Calculated properties

Sr4As2O (101) with a BeO (11-20) overlayer, lattice match 2
functional: r²SCAN+rVV10 with HSE06 band edges
valence-band edge of BeO above that of Sr4As2O: -4.98 eV
conduction-band edge of BeO above that of Sr4As2O: 2.87 eV

Os (0001)/Mg3Sb2 (10-11) interface, lattice match 2
functional: r²SCAN+rVV10
minimum atom–atom distance between film and substrate: 2.72 Å
dipole-induced potential shift at the interface: 2.45 eV

cubic SrZrO3 (110) with a CuGaS2 (110) overlayer
functional: r²SCAN+rVV10 with HSE06 band edges
valence-band edge of CuGaS2 above that of SrZrO3: 1.93 eV
conduction-band edge of CuGaS2 above that of SrZrO3: -0.736 eV

Ti2C (100)/ScNiSb (100) interface
functional: r²SCAN+rVV10
minimum atom–atom distance between film and substrate: 2.38 Å
dipole-induced potential shift at the interface: 0.202 eV

Pd (111)/rhombohedral Ga2O3 (0001) interface
functional: r²SCAN+rVV10
minimum atom–atom distance between film and substrate: 2.38 Å
dipole-induced potential shift at the interface: 0.0501 eV

TiAl (001)/SrO2 (001) interface
functional: r²SCAN+rVV10
remark: this method failed a lab check: work of separation
interfacial work of separation: 8.09 J/m^2

Mo (111)/Sb2Se3 (100) interface
functional: r²SCAN+rVV10
remark: this method failed a lab check: work of separation
interfacial work of separation: 2.72 J/m^2

InAs (110) with a Ho overlayer
functional: r²SCAN with HSE06 band edges
remark: this method failed a lab check: a barrier's change between two contacts on one III–V crystal; this method failed a lab check: a barrier's change between two nitrides or other such compounds on Si or Ge; 4f levels left out
electron Schottky barrier: -0.616 eV
hole Schottky barrier: 0.865 eV